Calculated properties

We ran r2SCAN ΔSCF on r2SCAN+rVV10 geometries on a C atom (in C4H13MoN2O; bonded to 3 H and N; one of 4 alike) of the adsorbed product of the step O-Mo(NMe2)3* + H2O → O-Mo(NMe2)2(OH)* + HNMe2 (earlier: Mo(NMe2)4 binds at O-H and loses NMe2 as HNMe2) on α-cristobalite SiO2(101) with 4.9 Q³ silanols/nm² (surface coverage 0.61 nm⁻²) (remark: not checked against measurements; not fully relaxed in its magnetic state; the product may have lower forms) and found that its core-level C 1s binding-energy shift (relative to C bonded to 3 H and N in gaseous Mo(NMe2)4) is 0.42 eV, its initial-state part of the C 1s shift (relative to C bonded to 3 H and N in gaseous Mo(NMe2)4) is 0.85 eV and its final-state (screening) part of the C 1s shift (relative to C bonded to 3 H and N in gaseous Mo(NMe2)4) is -0.43 eV.
We ran PBEsol ΔSCF on r2SCAN+rVV10 geometries on a C atom (in C9H24HfN3; bonded to 3 H and N; C-N 1.45 Å) of the adsorbed product of the step N-H* + Hf(NEtMe)4 → N-Hf(NEtMe)3* + HNEtMe on β-Si3N4(0001) surface with 6.0 NH2 and 6.0 NH groups per nm² (surface coverage 0.67 nm⁻²) (remark: not checked against measurements; the product may have lower forms) and found that its core-level C 1s binding-energy shift (relative to C bonded to 3 H and N in gaseous Hf(NEtMe)4, a mean over 4 such atoms) is -1.30 eV.
We ran PBEsol ΔSCF on r2SCAN+rVV10 geometries on a C atom (in a molecule with no bond to the surface; bonded to 3 H and C; one of 6 alike) of intact adsorbed 2,2,6,6-tetramethyl-3,5-heptanedione (enol) on α-Al2O3 (0001) (hydroxylated, bridging OH: 15.3 nm⁻²) (surface coverage 0.73 nm⁻²) (remark: not checked against measurements) and found that its core-level C 1s binding-energy shift (relative to C bonded to 3 H and C in gaseous Hthd, a mean over 6 such atoms) is -0.71 eV.
We ran r2SCAN ΔSCF on r2SCAN+rVV10 geometries on a C atom (in a molecule with no bond to the surface; bonded to 3 C) of intact adsorbed benzaldehyde on Si(100)-(2×1):H,OH with one of each on every dimer and all OH along the same edge of the row (surface coverage 0.85 nm⁻²) (remark: not checked against measurements; the surface is metastable, as it has a lower form; at best metastable, as a reacted form is lower; less sure, as electrons probably drifted into a level that the hole pulls down) and found that its core-level C 1s binding-energy shift (relative to C bonded to 3 C in gaseous benzaldehyde) is -0.55 eV and its final-state (screening) part of the C 1s shift (relative to C bonded to 3 C in gaseous benzaldehyde) is -1.16 eV.
When a C atom (in C4H13N2OZr; bonded to 3 H and N; one of 4 alike) of the adsorbed product of the step O-Zr(NMe2)3* + H2O → O-Zr(NMe2)2(OH)* + HNMe2 (earlier: Zr(NMe2)4 binds at O-H and loses NMe2 as HNMe2) on monoclinic HfO2(-111) hydroxylated to 2.3 bridged and 2.3 terminal OH groups/nm² (surface coverage 0.76 nm⁻²) is calculated with PBEsol ΔSCF on r2SCAN+rVV10 geometries (remark: not checked against measurements; the product may have lower forms), the core-level C 1s binding-energy shift (relative to C bonded to 3 H and N in gaseous Zr(NMe2)4, a mean over 8 such atoms) is -0.64 eV.
We ran HSE06 ΔSCF on r2SCAN geometries on the C_O–Al_Zr center in monoclinic zirconium oxide [P21/c] (charge +1, on the O site with 3 Zr at 2.05 to 2.16 Å, atom: C with 2 O at 1.44 to 1.49 Å, 1 Al at 1.92 Å and 1 Zr at 2.39 Å, part of the defect) (remark: such values missed their lab check) and found that its core-level C 1s binding-energy shift (relative to interstitial C at charge +4) is -7.73 eV.
We ran RPBE ΔSCF on r2SCAN+rVV10 geometries on a C atom (in a molecule with no bond to the surface; bonded to H and 2 C; one of 5 alike) of intact adsorbed PhSH on Ru(0001), with a full layer of H in fcc hollows (coverage 0.99 per nm²) (remark: not checked against measurements; a charge-transfer final state, so the main line may lie higher) and found that its core-level C 1s binding-energy shift (relative to C bonded to H and 2 C in gaseous PhSH, a mean over 5 such atoms, after adding the adsorbate-free surface's work function) is -1.10 eV.
When a C atom (bonded to H and 2 C) of intact adsorbed hexafluoroacetylacetone (enol) on bare anatase TiO2(101) (coverage 0.86 per nm²) is calculated with PBEsol ΔSCF on r2SCAN+rVV10 geometries (remark: not checked against measurements; at best metastable, as a reacted form is lower), the core-level C 1s binding-energy shift (relative to C bonded to H and 2 C in gaseous Hhfac) is -2.02 eV.
When a C atom (in CH3AlCl; bonded to 3 H and Al) of reacted AlMe2Cl (split into CH3AlCl2 (with Cl from the slab, on Cl) and CH3 (on Si)) on Cl/Si0.5Ge0.5(100)-(2×1) with two Cl per dimer, one on each atom (surface coverage 0.82 nm⁻²) is calculated with HSE06 ΔSCF on r2SCAN+rVV10 geometries (remark: not checked against measurements; one random arrangement of the alloy; other products may be lower), the core-level C 1s binding-energy shift (relative to C bonded to 3 H and Al in gaseous AlMe2Cl) is -1.24 eV.
We ran HSE06 ΔSCF on a C atom (bonded to 2 H at 1.08 to 1.10 Å and 2 Si at 1.95 to 1.98 Å; bonded to the added H; 0.7 Å into the amorphous SiO2 from the interface at the Si face (0001) of 4H-SiC) at interstitial H (charge +1; 1.1 Å into the amorphous SiO2 from the interface at the Si face (0001) of 4H-SiC) in a stack of SiO2/4H-SiC structure with polar interfaces (remark: atoms' shifts narrowly missed their lab check; one small model of the interface; includes this model's interface dipole) and found that its core-level C 1s binding-energy shift (relative to the mean line inside the 4H-SiC without the defect) is 0.93 eV.
We ran r2SCAN ΔSCF on r2SCAN+rVV10 geometries on a C atom (in a molecule with no bond to the surface; bonded to H and 2 C; one of 6 alike) of intact adsorbed benzene on bare Cu(111) (coverage 1.14 per nm²) (remark: not checked against measurements; a charge-transfer final state, so the main line may lie higher) and found that its core-level C 1s binding-energy shift (relative to C bonded to H and 2 C in gaseous C6H6, after adding the adsorbate-free surface's work function) is -1.00 eV and its final-state (screening) part of the C 1s shift (relative to C bonded to H and 2 C in gaseous C6H6, after adding the adsorbate-free surface's work function) is -2.62 eV.